Calculations on near-interface regular Si–O bond, a-HfO2 on a-SiO2 (1.3 Å into the amorphous SiO2 from interface 1, total charge 0, reaction: Si-O + a free H atom → Si• + H-O) with r2SCAN (remark: one path at one site in one model; the bonds that change differ from those named; the path may cross electronic states; an end point may not be fully relaxed; more than one step, with one saddle converged; not checked against measurements) yield an energy of the transition state relative to the neutral site alone and a free H atom of 1.92 eV.
With LC-ωPBE, we obtain for an intact Si–O bond close to the interface between amorphous SiO2 and the amorphous InGaZnO4 beneath it (model 2) (2.1 Å into the amorphous SiO2 from interface 1, total charge 0, reaction: Si-O + a free H atom → Si• + H-O) (remark: one path at one site in one model; an end point may not be fully relaxed; a higher saddle may be missing; more than one step, with one saddle converged; not checked against measurements) an energy of the transition state relative to the neutral site alone and a free H atom of 1.12 eV.
Calculations on a vacant O site near the amorphous SiO2/monolayer MoS2 interface (2.5 Å into the amorphous SiO2 from interface 1, total charge 0, reaction: among the atoms of Si-Si + a free H atom, a step that breaks S-H and Si-Si and forms Si-O and Si-H) with LC-ωPBE (remark: one path at one site in one model; a more direct path may be much lower; may include a change elsewhere in the stack; more than one step, with one saddle converged; not checked against measurements) yield an energy of the transition state relative to the neutral site alone and a free H atom of 0.31 eV.